First-principles data

[r²SCAN] Zr5Ga2Sb2 (space group Cmce): shear modulus = 39.7 GPa, Young's modulus (Y) = 106 GPa, Poisson ratio = 0.34, mass density = 7.15 g/cc, bulk modulus −V(∂P/∂V) = 110 GPa, universal anisotropy = 4.9